Simulation summary

As₂Co₂Ti (space group P3̄m1), +1.5% strain along the [11̄00] axis, no transverse cell relaxation by DFT-LDA => density of states within about 0.2 eV of the Fermi level 0.884 states/eV per atom
Ni₂ScSi₃ (space group I4/mmm), uniaxially strained by +2% along [100] by N12 => density of states within about 0.4 eV of the Fermi level 0.490 states/eV per atom, energy relative to the unstrained cell 3.062 meV/atom, uniaxial stress, positive in tension 3.601 GPa
CGe₂Si (space group R3̄m) by hybrid DFT (HSE06) => calculated band gap 0.0 eV
Cr₂HfN₅Ti₂ (space group R3̄m) by HSEsol (remark: not the ground state) => calculated band gap 0.0 eV